With TASK on r²SCAN geometries, we obtain for Se-doped GaAs (F-43m, 6.25% of As sites substituted, 1.4×10²¹ cm⁻³) (neutral dopants in a periodic supercell, undoped r2SCAN lattice parameters, without SOC) (remark: the same calculation in HSE06 missed its lab check; the Fermi level is uncertain; the sampled k-points may miss some valleys) a Fermi level above the valence band edge of 2.352 eV and a rise of the absorption edge of 0.909 eV. With HSE06 on r²SCAN geometries, we obtain for In2O3 (Ia-3) with Zr on 6.25% of the In sites (1.9×10²¹ cm⁻³) (periodic array of neutral dopants, site beside 6 O, at the undoped r2SCAN lattice, site symmetry 2, no spin-orbit coupling) (remark: this method missed its lab check; another form is close in energy, and other methods may prefer it) a Fermi level above the valence band edge of 4.286 eV, a rise of the absorption edge of 1.725 eV, an optical effective mass of the electrons of 0.446 m_e and a unscreened plasma energy of 2.43 eV.